First-principles data

formula & symmetry & system & functional & volume [Å³/atom] \\
\hline
Mg$_{5}$CdPt$_{4}$Au$_{2}$ & I4/mmm & at 5 GPa & MACE-MPA-0 (machine-learned potential) & 16.2 \\
Ti$_{2}$W$_{3}$ & R$\bar{3}$m & - & optB88-vdW & 16.0 \\
RuPt & Pmma & - & r²SCAN+rVV10 & 14.3 \\
LaAl$_{3}$ & Pm$\bar{3}$m & - & r2SCAN & 21.9 \\